Simulation summary

compound & symmetry & system & theory & remark & substitution energy [eV] \\
\hline
intermetallic WAl12 & Im-3 & Al-site Sn, sublattice concentration 1/24 & AM05 & doubtful: it includes the strain energy of another functional's geometry & 0.46 \\
intermetallic TaPd6Al & P4/mmm & Pd-site Ag (next to 4 Al and 8 Pd), sublattice concentration 1/24 & HSE & doubtful: it includes the strain energy of another functional's geometry & 1.18 \\
intermetallic ScZr5Zn4 & P4/mmm & Zn-site Ga (site 1 of 2), sublattice concentration 1/16 & PET-OMat-S (machine-learned potential) & - & -0.49 \\
BaLaTe2 (barium lanthanum telluride) & R-3m & Te-site Se, sublattice concentration 1/14 & r²SCAN & - & -0.55 \\
Cu3AsSe4 & P-43m & Se-site P, sublattice concentration 1/16 & DFT-LDA & doubtful: it includes the strain energy of another functional's geometry & 0.52 \\
SnHfS2Se2 & P3m1 & Se-site Br (site 2 of 4), sublattice concentration 1/16 & SG4 & doubtful: it includes the strain energy of another functional's geometry & -0.36 \\
Mo7CrN8 (molybdenum chromium nitride) & P3m1 & Mo-site W (site 3 of 3), sublattice concentration 1/14 & r2SCAN+rVV10 & - & 0.37 \\
Pd3In7 & Im-3m & Mg substituting for Pd, 1 in 12 & HSE & - & 1.96 \\
intermetallic LaScGa6 & P4/mmm & Ga-site Sn (next to 8 Ga and 4 La), sublattice concentration 1/24 & r²SCAN & - & 0.09 \\
tetragonal yttrium dicarbide & - & C-site Cl, sublattice concentration 1/16 & WC & doubtful: it includes the strain energy of another functional's geometry & 1.28 \\
ilmenite-type ZnSnO3 & R-3 & Ag substituting for Sn, 1 in 8 & r2SCAN+rVV10 & - & 6.67 \\
CdSiP2 & I-42d & Zn substituting for Si, 1 in 8 & PET-OMat-S (machine-learned potential) & - & 1.12 \\
intermetallic Au5CuBi & P4/mmm & Cu-site Ag, sublattice concentration 1/4 & GGA-PBEsol & - & -0.03 \\
Zr5Pb3O (zirconium lead oxide) & P6_3/mcm & O-site Cl, sublattice concentration 1/4 & r²SCAN & - & 2.80 \\
NiAs-type IrSb & - & Ir-site Pt, sublattice concentration 1/24 & GGA-PBEsol & - & -0.53 \\
TiHf2SiO8 & I-4m2 & Ti-site Bi, sublattice concentration 1/4 & MS1 & doubtful: it includes the strain energy of another functional's geometry & 8.41 \\
AlTa2C MAX phase & P6_3/mmc & Al-site Ni, sublattice concentration 1/8 & r²SCAN & - & 1.20 \\
intermetallic Zn7Al & Fm-3m & Al-site Si, sublattice concentration 1/4 & PET-OMAD-S (machine-learned potential) & - & 0.50 \\
La2InGe2 (lanthanum indium germanide) & P4/mbm & In-site Hg, sublattice concentration 1/6 & r2SCAN+SOC & doubtful: it includes the strain energy of another functional's geometry & 0.15 \\
stannite ZnCu2SiTe4 & I-42m & Si-site Pb, sublattice concentration 1/5 & r²SCAN & - & 0.11 \\
intermetallic FeNi5 & Amm2 & Fe-site Au, sublattice concentration 1/6 & PET-OMat-S (machine-learned potential) & - & 0.88 \\
Y4AsSe3 & Cmmm & Se-site S (site 1 of 2), sublattice concentration 1/12 & PET-MAD-S 1.6 (machine-learned potential) & - & -0.34 \\
intermetallic AgCu4Sn & F-43m & Sn-site Al, sublattice concentration 1/4 & DFT-LDA & doubtful: it includes the strain energy of another functional's geometry & -0.25 \\
delta-tungsten mononitride & P-6m2 & W-site Rh, sublattice concentration 1/18 & vdW-DF3-opt1 & doubtful: it includes the strain energy of another functional's geometry & 0.04 \\
Sr2Rh5Ge4 (strontium rhodium germanide) & Fmmm & Ge-site Sn, sublattice concentration 1/12 & PET-OMat-S (machine-learned potential) & - & 0.30 \\
nickel aluminum oxide & I4_1/amd & Ni-site Ta, sublattice concentration 1/4 & GGA-PBEsol & - & -1.88 \\
MgCd7Te8 & Fmm2 & As substituting for Te (site 1 of 4), 1 in 24 & MACE-MPA-0 (machine-learned potential) & - & 0.80 \\
CaRbH2F & P4/mmm & Rb-site Ba, sublattice concentration 1/6 & AM05 & doubtful: it includes the strain energy of another functional's geometry & 0.03 \\
ZrTiSe4 & P2/m & As substituting for Se (next to 1 Ti and 2 Zr), 1 in 16 & r2SCAN+D3(BJ) & - & 1.94 \\
chromium antimony triselenide & Pnma & Cr-site Zn, sublattice concentration 1/8 & mBEEF & doubtful: it includes the strain energy of another functional's geometry & 1.69 \\
L10 manganese aluminum & - & Mn-site Au, sublattice concentration 1/16 & MACE-MPA-0 (machine-learned potential) & doubtful: it relaxed to a cell whose proportions differ from the given one's by over 8% & 0.31 \\
Sn4TiS2Se8 & P3m1 & S-site As (site 2 of 2), sublattice concentration 1/6 & HSE06+D3(BJ) & doubtful: it includes the strain energy of another functional's geometry & 2.06 \\